- sinoite (disilicon dinitride oxide), Ti_Si, charge -2, spin 1, about C1 symmetry, nucleus: Si with 1 O at 1.64 Å and 3 N at 1.64 to 1.75 Å, 3.31 Å from the atom with the most spin: HSE06 (remark: this charge is never the stable one; the ground state is unsure; the isotropic part lacks core polarization) isotropic ²⁹Si hyperfine coupling a -24.9 MHz, axial ²⁹Si hyperfine coupling b (A∥ = a + 2b) -0.83 MHz